DFT results

| formula | space group | theory | compression modulus [GPa] |
|---|---|---|---|
| TbCuOS | P4/nmm | r2SCAN | 101 |